DFT results

Within LC-ωPBE-D3(BJ)/SMD//B3LYP-D4, the aqueous SiF₃-SnH₃ + HF reaction (Si–Sn cleavage, SiGeSn cluster model) (associative pathway, 3 additional explicit waters, etchant concentration 1 mol/L) (remark: this method missed its lab check) is found to have a Gibbs energy of the product complex relative to the separated reactants (25 °C) of -76.7 kJ/mol. the aqueous cleavage of the Ge-O bond of GeCl(OH)2-OGeH3 (a cluster model of GeO2) by HF2⁻ (3 further explicit waters, etchant at 1 mol/L, associative path) was studied in ωB97M-V/SMD//B3LYP-D4 (remark: this method missed its lab check), where its Gibbs energy of the product complex relative to the separated reactants (25 °C) equals -11.1 kJ/mol. hydrolysis of the B-O bond in B(OH)F-OSi(OH)₃ (a borosilicate glass cluster model) by water in aqueous solution (model with 3 extra explicit waters, reacting associatively in pure water) was studied in r2SCAN-D4/SMD//B3LYP-D4 (remark: this method missed its lab check), where its Gibbs energy of the product complex relative to the separated reactants (25 °C) equals 1.9 kJ/mol. the water-only wet etch step on an oxidized Ge nitride surface (cluster Ge(OH)₃-NHGe(OH)₃, Ge-N bond hydrolyzed) (model with 3 extra explicit waters, reacting associatively in pure water) was studied in PBE0-D3(BJ)/SMD//B3LYP-D4 (remark: this method missed its lab check), where its Gibbs energy of the product complex relative to the separated reactants (25 °C) equals -13.5 kJ/mol. the breaking of the Ge-Si bond in a cluster model of SiGe, Ge(SiH₃)(OH)₂-SiH₃, on reaction with F⁻ in the aqueous phase (1 further explicit water, etchant at 1 mol/L, associative path) was studied in ωB97M-V/C-PCM//B3LYP-D4 (remark: this method missed its lab check; with so few waters the separated reactants lie too high, so the etchant seems too reactive), where its Gibbs energy of the product complex relative to the separated reactants (25 °C) equals 0.7 kJ/mol. HF/HCl-induced Si–O scission in Si(OSiH₃)F₂-OSiH₃ (a cluster mimicking SiO₂) in aqueous medium (3 more waters included explicitly, 1 mol dm⁻³ etchant with its components already associated, proceeds associatively) was studied in PBE0-D3(BJ)/SMD//B3LYP-D4 (remark: this method missed its lab check), where its Gibbs energy of the product complex relative to the separated reactants (25 °C) equals 38.1 kJ/mol. Within ωB97M-V/SMD//B3LYP-D4, the aqueous cleavage of the Sb-O bond of Sb(OH)2-OSb(OH)2 (a cluster model of the native oxide of a III-V compound of Sb) by acid hydrolysis with H3O⁺ (associative pathway, 3 additional explicit waters, etchant concentration 1 mol/L) (remark: this method missed its lab check; probably too high, as the hydronium must stay beside the bond) is found to have a Gibbs energy of the product complex relative to the separated reactants (25 °C) of 24.5 kJ/mol. the aqueous In(OH)₂(H₂O)-SbH₂ + H₃PO₄ reaction (In–Sb cleavage, InSb cluster model) (3 added explicit waters, c(etchant) = 1 mol/L, via initial addition of the new group to the metal) was studied in PBE0-D3(BJ)/SMD//B3LYP-D4 (remark: this method missed its lab check; includes the metal's uptake of water; the metal may hold too few waters), where its Gibbs energy of the product complex relative to the separated reactants (25 °C) equals 20.6 kJ/mol. Within r2SCAN-D4/SMD//B3LYP-D4, Ge–O bond breaking by H₃PO₄(aq) in the oxide of SiGe modeled as a Ge(OH)₂F-OSiH₃ cluster (associative pathway, 3 additional explicit waters, etchant concentration 1 mol/L) (remark: this method missed its lab check) is found to have a Gibbs energy of the product complex relative to the separated reactants (25 °C) of 9.6 kJ/mol. Within DLPNO-CCSD(T)/CBS//B3LYP-D4 plus ωB97M-V/SMD solvation, the aqueous cleavage of the Si-As bond of SiH2(OH)-AsH2 (a cluster model of arsenic-doped silicon) by F⁻ (3 further explicit waters, etchant at 1 mol/L, associative path) (remark: this method missed its lab check) is found to have a Gibbs energy of the product complex relative to the separated reactants (25 °C) of -43.6 kJ/mol. Within ωB97M-V/C-PCM//B3LYP-D4, the aqueous cleavage of the Si-O bond of Si(OH)3-OAs(OH)2 (a cluster model of arsenic-doped oxide) by HF2⁻ (3 further explicit waters, etchant at 1 mol/L, associative path) (remark: this method missed its lab check) is found to have a Gibbs energy of the product complex relative to the separated reactants (25 °C) of -6.7 kJ/mol. Si-N bond breaking by acid hydrolysis (H₃O⁺, aqueous) in the Si(CH₃)₂(NH₂)-NHSiH₃ cluster model of SiCN (associative pathway, 3 additional explicit waters, etchant concentration 1 mol/L) was studied in r2SCAN-D4/SMD//B3LYP-D4 (remark: this method missed its lab check), where its Gibbs energy of the product complex relative to the separated reactants (25 °C) equals -59.8 kJ/mol.